Calculated properties

HSE06 run on YScCSe [P-3m1] finished: calculated least direct gap = 1.06 eV, calculated band gap with spin-orbit coupling = 0.17 eV, calculated least direct gap with spin-orbit coupling = 1.05 eV
r2SCAN run on NbWPt6 [P-6m2] (remark: metallic, and in good metals electrons carry most of the heat) finished: bulk over shear modulus = 2.57, longitudinal sound speed = 4.73 km/s, transverse sound speed = 2.40 km/s, mean sound speed = 2.69 km/s, Debye temperature = 321 K, minimum lattice thermal conductivity = 0.85 W/(m K)
r2SCAN+rVV10 run on C14H34B18CoOS4 [P1] finished: elastic constant (C24) = 0.2 GPa, elastic constant (C25) = 0.5 GPa, elastic constant (C26) = -1.1 GPa, elastic constant (C34) = -2.9 GPa, elastic constant (C35) = -0.3 GPa, elastic constant (C36) = -0.5 GPa
r2SCAN run on Y3MgAg2 [P4/mmm] finished: field gradient Vzz (Mg) = 0.06 ×10²¹ V/m², field gradient's asymmetry (Mg) = 0.00, quadrupole coupling size (Mg) = 0.266 MHz, highest NQR line (Mg) = 0.080 MHz, field gradient Vzz (Ag) = -1.43 ×10²¹ V/m², field gradient's asymmetry (Ag) = 0.00
HSE06 run on GeAs2O4 [P2_1/c] finished: calculated least direct gap = 4.22 eV, calculated band gap with spin-orbit coupling = 3.97 eV
r2SCAN run on NaTl3Cr2O8 [P-3m1] finished: energy above hull = 0.0 meV/atom, cohesive energy = 4.33 eV/atom, density = 6.30 g/cm³, formation energy with spin-orbit coupling = -1.642 eV/atom
r2SCAN run on Mg2Pd2In [Immm] finished: mean Bader charge (Mg) = 1.56 e, mean Bader charge (Pd) = -1.56 e, mean Bader charge (In) = 0.00 e
r2SCAN+rVV10 run on LiAc6Si2S14 [P3] finished: magnetic moment = 0.03 μB/atom
r2SCAN run on Ce2PmSm3N6 [C2/m] finished: resistivity times mean free path along worst axis = 44.3 ×10⁻¹⁶ Ω m²
r2SCAN run on WRh5Pt6 [Immm] finished: electrons per atom (filled shells, W 5d) = 4.7, band centre from the Fermi level (filled shells, W 5d) = -3.89 eV, electrons per atom (filled shells, Rh 4d) = 8.2, band centre from the Fermi level (filled shells, Rh 4d) = -2.73 eV, electrons per atom (filled shells, Pt 5d) = 8.8, band centre from the Fermi level (filled shells, Pt 5d) = -4.02 eV
r2SCAN shifted to the HSE06 gap run on Sn2Nb2O7 [C2/m] finished: calculated onset above band gap = 0.23 eV, onset of direct absorption at 10 per μm = 3.18 eV, direct absorption at 589 nm = 0.00 per μm, efficiency of an ideal solar cell 0.5 μm thick by direct absorption = 7.0 %
r2SCAN+rVV10 run on Ba3Sr2As3 [P6_3/mcm] finished: electron mass (in the ab plane) = 0.96 m_e, electron mass (along c) = 0.14 m_e
r2SCAN+rVV10 shifted to the HSE06 gap run on Sc2PuBr6 [C2/m] finished: refractive index at long wavelengths = 2.97, electronic permittivity = 8.81, refractive index at 589 nm = 1.69, birefringence at long wavelengths = 1.162, birefringence at 589 nm = 1.158, onset of direct absorption at 1 per μm = 0.65 eV
r2SCAN run on YbNiGe2 [Immm] finished: permittivity at 633 nm (ε1) = -0.01, permittivity at 633 nm (ε2) = 17
r2SCAN run on Y2CSb [P6_3/mmc] finished: plasma frequency = 4.42 eV, rms Fermi velocity = 7.61 ×10⁵ m/s, resistivity times mean free path = 21.2 ×10⁻¹⁶ Ω m², lowest plasma frequency = 0.76 eV, highest plasma frequency = 5.38 eV, resistivity times mean free path along best axis = 14.4 ×10⁻¹⁶ Ω m²
r2SCAN run on La3Au2Al4 [C2/m] finished: states at the Fermi level = 0.74 per eV per atom
r2SCAN run on Li3DyBi2S6 [C2/m] finished: volume = 21.2 Å³/atom
r2SCAN run on SrLaC4 [C2/m] finished: colour CIELAB (L*) = 37, colour CIELAB (a*) = 46, colour CIELAB (b*) = 8, colour CIELAB (C*) = 47
r2SCAN run on AuP2 [Cmmm] finished: unscreened plasma energy of free electrons = 6.16 eV, least unscreened plasma energy over polarisations = 4.17 eV, lowest plasmon = 16.77 eV, plasmonic quality −ε1/ε2 at 633 nm = 0.14, sunlight absorbed by an opaque piece = 46 %, daylight through a 10 nm film = 43 %
r2SCAN run on CuInZrSe2S [Cmcm] finished: energy above hull = 48 meV/atom, cohesive energy = 4.36 eV/atom, density = 5.69 g/cm³
r2SCAN run on NiIrSn2 [P-3m1] finished: states at the Fermi level = 0.43 per eV per atom
r2SCAN+rVV10 run on Mn3Si2Te6 [P-31c] finished: field gradient Vzz (Si) = -2.91 ×10²¹ V/m², field gradient's asymmetry (Si) = 0.00, field gradient Vzz (Te) = 39.4 ×10²¹ V/m², field gradient's asymmetry (Te) = 0.31
r2SCAN run on Ba2AlSi [P2_1/m] finished: magnetisation = 0.066 T, spin polarisation at Fermi level = -34 %
r2SCAN+rVV10 run on CuGa2Se3Br [Cm] finished: electron density of states mass = 0.20 m_e, effective density of conduction states at 300 K = 2.3e+18 per cm³, distance to the next conduction band = 0.44 eV, hole mass = 0.78 m_e, hole density of states mass = 2.3 m_e, effective density of valence states at 300 K = 8.8e+19 per cm³
r2SCAN run on HfCoSi2 [Immm] finished: interband ε2 (3 eV) = 15, interband ε2 (5 eV) = 12
r2SCAN run on Rb2Rh2US6 [C2/m] finished: hole mass (along b) = 11 m_e, hole mass (along a) = 27 m_e
r2SCAN run on ordered Mg0.2Zn0.8Pt [P4/mmm] finished: states at Fermi level with spin-orbit coupling = 0.21 per eV per atom, cohesive energy with spin-orbit coupling = 3.99 eV/atom
r2SCAN run on Cs2K2IrO6 [C2/m] finished: electrons per atom (filled shells, Cs 5p) = 5.9, band centre from the valence band top (filled shells, Cs 5p) = -8.25 eV, electrons per atom (filled shells, K 3p) = 5.9, band centre from the valence band top (filled shells, K 3p) = -12.77 eV, electrons per atom (filled shells, Ir 5d) = 5.7, band centre from the valence band top (filled shells, Ir 5d) = -6.17 eV
r2SCAN run on RbV3O6(SeO3)2 [P6_3] finished: field gradient Vzz (Rb) = 0.105 ×10²¹ V/m², field gradient's asymmetry (Rb) = 0.00, quadrupole coupling size (Rb) = 0.338 MHz, highest NQR line (Rb) = 0.169 MHz, field gradient Vzz (V) = -6.25 ×10²¹ V/m², field gradient's asymmetry (V) = 0.65
r2SCAN+rVV10 run on KNa2RuCl6 [R3] finished: formation energy = -1.60 eV/atom
r2SCAN run on V4AsPN2 [P-6m2] finished: nearest neighbours (V–N) = 2.02 Å, nearest neighbours (V–P) = 2.42 Å, nearest neighbours (V–As) = 2.60 Å
r2SCAN run on Mn2WAl [Fm-3m] finished: mean Bader basin volume (Mn) = 13.2 Å³, mean Bader basin volume (W) = 20.1 Å³, mean Bader basin volume (Al) = 10.5 Å³